Simulation summary

Calculations on AlB2-type hafnium diboride with PET-OMAD-S (machine-learned potential) yield a lowest optical phonon at the zone centre (negative if imaginary) of 415.9 cm⁻¹.
Calculations on hexagonal zirconium monoxide with MN15-L yield a density of states within about 0.2 eV of the Fermi level of 0.029 states/eV per atom.
With GGA-PBEsol, we obtain for BaLaPd$_{2}$P$_{2}$ in P-3m1 a resistivity times mean free path, ρλ (in the basal plane) of 17.91 10⁻¹⁶ Ω m², a resistivity times mean free path, ρλ (along c) of 635.8 10⁻¹⁶ Ω m², a Poisson's ratio (Hill average) of 0.311, a longitudinal speed of sound in a polycrystal of 4.558 km/s, a transverse speed of sound in a polycrystal of 2.389 km/s and an elastic Debye temperature of 284.1 K.
Calculations on SrOs$_{2}$O$_{6}$ in P-31m (biaxially strained by +0.5% in the (0001) plane) with SevenNet-l3i5 (machine-learned potential) yield a volume of 14.5 Å³/atom.
Calculations on MgTiAuPd in F-43m with rVV10 yield a density of states within about 0.2 eV of the Fermi level of 0.905 states/eV per atom, a mean Fermi velocity of 3.517 10⁵ m/s, a shear modulus (Hill average) of 38.69 GPa, a Young's modulus (Hill average) of 104.8 GPa, an elastic constant C11 of 149.6 GPa and an elastic constant C12 of 104.6 GPa.
With r²SCAN, we obtain for Cu3As in P6322 a density of states within about 0.2 eV of the Fermi level of 0.418 states/eV per atom.
Calculations on B2 iron monosilicide with rVV10 yield a density of states within about 0.4 eV of the Fermi level of 0.489 states/eV per atom.
With PET-OMat-S (machine-learned potential), we obtain for Pd$_{2}$InGaSn$_{2}$ in P-4m2 a volume of 21.9 Å³/atom.
Calculations on HfPd$_{5}$ in Cmmm with r²SCAN yield a density of 12.64 g/cm³, a mean distance to the nearest neighbour of 2.774 Å, a lattice constant a of 3.996 Å, a lattice constant b of 11.70 Å, a lattice constant c of 3.992 Å and a mean distance from the Hf site to its 12 nearest neighbours of 2.793 Å.
Calculations on ZnTiF6 in Fm-3m with r2SCAN+D3(BJ) (remark: doubtful) yield a mean electron effective mass of 7.52 m_e.
With r²SCAN, we obtain for Pt$_{3}$Cu in P4/mmm (cell parameters taken from Au$_{3}$Cu) a theoretical band gap of 0.00 eV.
With r²SCAN, we obtain for HfV$_{4}$ in C2/m (remark: doubtful: it relaxed to a cell whose proportions differ from the given one's by over 8%) a bulk modulus of 154 GPa.
Calculations on ReFe$_{2}$Ni in P4/mmm (at 2.5 GPa) with WC (remark: doubtful: it relaxed to a cell whose proportions differ from the given one's by over 8%) yield a density of states within about 0.2 eV of the Fermi level of 1.005 states/eV per atom, a mean Fermi velocity of 2.711 10⁵ m/s, a spin polarisation near the Fermi level of 11.44 % and a largest spin moment on one atom of 0.733 μB.
Calculations on BaCuZnAs$_{2}$ in I-4m2 with r²SCAN yield a density of states within about 0.2 eV of the Fermi level of 0.406 states/eV per atom, a Drude plasma energy (mean over directions) of 3.576 eV, a Drude plasma energy (in the basal plane) of 3.761 eV, a Drude plasma energy (along c) of 3.175 eV, a resistivity times mean free path, ρλ (mean over directions) of 20.69 10⁻¹⁶ Ω m² and a resistivity times mean free path, ρλ (in the basal plane) of 18.56 10⁻¹⁶ Ω m².
With HSE06+D3, we obtain for SiH$_{3}$I in Cmc2$_{1}$ (at 4 GPa) (remark: doubtful: two programs disagree under rVV10) a lattice constant a of 6.479 Å.
With GGA-PBEsol, we obtain for YRuPdSi$_{2}$ in I-4m2 a density of states within about 0.2 eV of the Fermi level of 0.448 states/eV per atom, a shear modulus (Hill average) of 90.98 GPa, a Young's modulus (Hill average) of 229.8 GPa, an elastic constant C11 of 260.5 GPa, an elastic constant C12 of 126.6 GPa and an elastic constant C13 of 101.4 GPa.